Computed values

- CdNaF3 (#221): GW (G₀W₀@r2SCAN) threshold energy for strong absorption (10 per micrometer) 8.091 eV, optical reflectivity at a wavelength of 589 nm 2.144 %, real refractive index (589 nm) 1.343, imaginary part of the refractive index at 589 nm 0.000, real refractive index (193 nm) 1.440, imaginary part of the refractive index at 193 nm 0.000
- GeBi4STe6 (P-3m1): HSE computed smallest valence-to-conduction band gap at the same k-point 0.769 eV